| crystal | symmetry | method | theoretical band gap [eV] |
|---|---|---|---|
| CuAl2SbSe2 | I-4m2 | rSCAN | 0.52 |